Q: What does r2SCAN on HSE06 geometries give for the titanium-beryllium pair (Ti_{Si}–Be_{Si}) in 4H-silicon carbide (4H polytype, charge 0, spin 1, on the hexagonal site of Si and the quasi-cubic site of Si, about Cs symmetry, nucleus: C with 1 Be at 1.79 Å, 2 Si at 1.85 Å and 1 Ti at 2.01 Å, 3.03 Å from the atom with the most spin) (remark: in a test radical the isotropic part was over 25% off the all-electron value)?
A: The isotropic ¹³C hyperfine coupling constant is 25.9 MHz and the dipolar part of the ¹³C hyperfine interaction, (A∥ − A_iso)/2 is 11.8 MHz.

Task: estimate the rev-vdW-DF2 result for the transition state for N diffusion into the stepped Ru(10-15) surface (4.9 atoms of N per nm² adsorbed (5 per cell), weakest-bound atom between its most favourable site at most 2.15 Å below the surface and its most favourable site 2.15–4.3 Å below, the others remaining on the surface).
Answer: lower transverse-mode frequency of nitrogen in the rigid-lattice approximation 679 1/cm and frequency ν of the stiffer of the two N vibrations perpendicular to the diffusion path, host held fixed 805 1/cm

Q: What does LAK on r2SCAN geometries give for SiGe (F-43m) at a substitutional Pb doping level of 3.7×10²⁰ cm⁻³ (Si-site dopant fraction x = 1.56%) (ordered-alloy model without spin-orbit coupling, periodic arrangement of neutral dopant atoms, undoped bulk r2SCAN cell dimensions) (remark: not checked against measurements)?
A: The calculated host Eg without dopants is 1.111 eV and the energy separation of filled and empty bands in the doped crystal at the calculated k-points is 1.064 eV.

Q: What does rev-vdW-DF2 give for SiHCl2 adsorbed on Si-terminated PtSi(011) (axes b < a < c) precovered with 4.4 PF3 per nm² (1.58 nm² of surface per periodic cell) (remark: this method missed its lab check on clean surfaces; the surface itself rearranges; the layer rearranges into a higher form than its reference, and a lower one may exist; an adsorbed state may be short-lived; the layer has a lower arrangement that the search missed; the search may have missed a lower arrangement of the layer)?
A: The formation energy taking HCl(g), SiH4(g) and H2(g) as reference states is -2.08 eV and the adsorption energy penalty vs. the clean surface (positive = weaker binding) is 0.55 eV.

Q: What does RPBE give for a •Si≡SiO2 dangling-bond center close to the interface between SiO2 and (110)-oriented Si0.75Ge0.25 biaxially strained to Si (1.4 Å into the amorphous SiO2 from interface 1, total charge 0, reaction: Si-Cl + H2O → Si-OH + HCl) (remark: one path at one site in one model; a higher saddle may be missing; not checked against measurements)?
A: The transition-state energy ETS referenced to the isolated neutral passivated dangling bond and H2O(g) is 1.33 eV.

Task: estimate the r2SCAN+rVV10 result for monoclinic P21/c HfO2 co-doped with Sr (6.25%) and W (6.25%) on the cation sublattice (σ = 0, single SQS configuration, Hf28Sr2W2O64) (remark: not checked against measurements).
Answer: direction-averaged optical permittivity 4.70

Q: What does DLPNO-CCSD(T)/CBS//B3LYP-D4 plus ωB97M-V/SMD solvation give for Si-O bond breaking by F⁻(aq) in SiO2 modeled as a Si(OSiH3)2F-OSiH3 cluster (microsolvated by 3 extra waters, 1 mol/L etchant, associative route) (remark: this method missed its lab check; the change with temperature is unreliable; rough, as its top isn't a saddle)?
A: The log10(k_Eyring/s⁻¹) per bond at 80 °C with 1 mol/L etchant is -0.6.

Q: What does r2SCAN meta-GGA give for an O atom (bonded to 3 Ga; 3.88 Å from the defect) at an O vacancy (charge 0; the missing O was bonded to 4 Ga; nearest metals Ga at 1.2 Å, Ga at 1.7 Å, Ga at 2.2 Å, Ga at 2.5 Å and Ga at 3.5 Å) in amorphous Ga2O3 (remark: not checked against measurements; a learned potential made the glass; with the core hole its sign may differ)?
A: The O 1s binding energy shift in the initial-state approximation, relative to the O mean in the pristine film is -0.33 eV and the change in the atom's initial-state O 1s binding energy on introducing the defect is -0.14 eV.

Q: What does PBEsol on HSE06 geometries give for the hydrogen-calcium pair (H_{i}–Ca_{Al}) in alpha-aluminum oxide (charge +2, spin 1, about C1 symmetry, nucleus: Al with 6 O at 1.80 to 2.19 Å, 2.19 Å from the atom with the most spin)?
A: The ²⁷Al nuclear quadrupole coupling constant (NQCC) is -6.67 MHz and the net unpaired spin inside the atomic Voronoi polyhedron is -0.002 electrons.

Task: estimate the HSE06 ΔSCF on r2SCAN+rVV10 geometries result for a C atom (in C6H18N3Ti; bonded to 3 H and N; one of 6 alike) of the adsorbed product of the step O-H* + Ti(NMe2)4 → O-Ti(NMe2)3* + HNMe2 on hydroxyl-terminated bixbyite In2O3(111) with 3.4 bridging OH groups per square nanometer (at a coverage of 0.56/nm²) (remark: not checked against measurements; the product may have lower forms).
Answer: C 1s core-level shift vs. C bonded to 3 H and N in gas-phase Ti(NMe2)4, averaged over 8 such atoms -1.02 eV

Task: estimate the HSE06 on r2SCAN geometries result for an In atom (bonded to 6 O; 3.97 Å from the defect) at an O vacancy (charge +2; the missing O was bonded to 2 In and 1 Zn; nearest metals Zn at 2.4 Å, Zn at 2.6 Å, In at 2.7 Å, In at 3.0 Å and In at 3.1 Å) in amorphous InGaZnO_x (In/Ga/Zn molar ratio 2/1/3) (remark: such values missed their lab check, which had only other elements; a learned potential made the glass).
Answer: ¹¹⁵In quadrupolar coupling constant C_Q 199 MHz

Q: What does r2SCAN meta-GGA give for an O atom (bonded to 1 In and 2 Ga; to 2 In and 2 Ga without the defect; 2.87 Å from the defect) at an O vacancy with one H 6.8 Å away (charge +1; as H on metal; the missing O was bonded to 2 In, 1 Ga and 1 Zn; the metals nearest to the vacant site are Zn at 1.9 Å, In at 1.9 Å, Ga at 2.3 Å, In at 2.5 Å and In at 3.4 Å) in amorphous InGaZnO_x (In/Ga/Zn molar ratio 3/2/1) (remark: not checked against measurements; a learned potential made the glass; includes a lasting rearrangement of the glass; without the cell's charged background, about 0.2 eV higher per unit of positive charge; with the core hole its sign may differ)?
A: The O 1s binding energy shift in the initial-state approximation, relative to the O mean in the pristine film is 0.25 eV and the change in the atom's initial-state O 1s binding energy on introducing the defect is -0.45 eV.

Task: estimate the HSE06 on r2SCAN geometries result for an O atom (bonded to 2 In and 1 Ga; 2.53 Å from the defect) at an O vacancy (charge 0; the missing O was bonded to 4 In; nearest metals In at 1.8 Å, In at 1.9 Å, In at 2.4 Å, In at 2.5 Å and Ga at 3.5 Å) in amorphous In-Ga oxide (In:Ga = 2:1) (remark: such values missed their lab check; a learned potential made the glass).
Answer: ¹⁷O quadrupolar coupling constant C_Q 3.86 MHz

Q: What does r2SCAN meta-GGA give for an In atom (bonded to 6 O; 2.80 Å from the defect) at two interstitial H from a split H2 (charge 0; as one H on metal and a hydroxyl; the metals nearest to either H are In at 1.8 Å, Ga at 2.3 Å, In at 2.7 Å, In at 2.7 Å and In at 2.8 Å) in amorphous InGaO_x (In/Ga = 1/1) (remark: not checked against measurements; a learned potential made the glass; with the core hole its sign may differ)?
A: The In 1s binding energy shift in the initial-state approximation, relative to the In mean in the pristine film is 0.12 eV and the change in the atom's initial-state In 1s binding energy on introducing the defect is 0.36 eV.

Task: estimate the DD-RSH-CAM result for a silver substitutional on zirconium (Ag_{Zr}) in HZO (space group P-1) (ordered alloy).
Answer: highest thermodynamically stable charge state 1 e and minimum stable charge q_min -3 e

Q: What does HSE06 on r2SCAN geometries give for an O atom (bonded to 2 In and 2 Zn; 3.14 Å from the defect) at an O vacancy (charge 0; the missing O was bonded to 1 In and 3 Zn; nearest metals Zn at 1.8 Å, Zn at 1.9 Å, In at 2.2 Å, Zn at 2.8 Å and Zn at 3.4 Å) in amorphous InZnO_x (In/Zn = 1/3) (remark: such values missed their lab check; a learned potential made the glass; the sign means little, as η is near 1)?
A: The ¹⁷O quadrupolar coupling constant C_Q is 1.15 MHz.